Crystal	Symmetry	System	Theory	Electron work function [eV]	experiment
La3Pd4	R-3	(11-20) surface plane	r²SCAN+rVV10	3.37	-
L21 ScAu2Al	-	(110) surface plane	r²SCAN+rVV10	4.05	-
La2IrSi3	P6/mmm	(10-11) surface plane	r2SCAN	3.00	-
V2BC	Cmcm	(010) surface plane	r²SCAN+rVV10	4.52	-
CsCu4As2	P6_3/mmc	(0001) surface plane	r²SCAN+rVV10	1.54	-
IrBe	Pm-3m	(210) surface plane	r2SCAN	4.86	-
BaBe4Si3	P4/mmm	(101) surface plane	r2SCAN	4.30	-
LiTh4Sb2Te3	R-3m	(0001) surface	r²SCAN+rVV10	3.21	-
body-centered cubic Zr	-	(100) surface plane	r2SCAN	3.16	Zr (β (bcc), Im-3m): work function = 4 eV (polycrystal)
Ca3La8N9H2	C2/m	(601) surface plane	r²SCAN+rVV10	2.08	-
BaTh2IrPt2	Cmcm	(010) surface plane	PBE	1.81	-
Pt2In3	P-3m1	(01-11) surface plane	r²SCAN+rVV10	4.28	-